Simulation summary

formula; space group; method; mean nearest-neighbour (NN) distance of cobalt for a coordination number of 6 [Å]; mean nearest-neighbour (NN) distance of titanium for a coordination number of 6 [Å]
Na3TiCo2O6; C2/m; r²SCAN; 2.074; 1.986